DFT results

## CsW3O9 (P6/mmm, no. 191)
DFT-PBEsol results
density of states within about 0.4 eV of the Fermi level: 0.126 states/eV per atom